First-principles data

yttrium tantalate (YTaO$_4$) in P2/c by LDA -> mean bond length between the Y site and its 7 nearest neighbours 2.311 Å